First-principles data

When Ta2V3CN4 (space group P3m1, no. 156) is calculated with DFT-r2SCAN, the volume is 9.6 Å³/atom.

When Rb2CaZnF6 (space group Fm-3m, no. 225) is calculated with DFT-PBEsol, the Poisson's ratio (Hill average) is 0.297, the longitudinal speed of sound in a polycrystal is 5.036 km/s, the transverse speed of sound in a polycrystal is 2.707 km/s and the elastic Debye temperature is 360.6 K.

We ran PET-OMAD-S+D3(BJ) (machine-learned potential) on In2P2S2TeSe5 (space group P1) and found that its bulk modulus is 28 GPa.

We ran DFT-HSE06 on EuGe2-type BaSi2 (at 2 GPa) (remark: doubtful) and found that its mean Fermi velocity is 6.805 10⁵ m/s.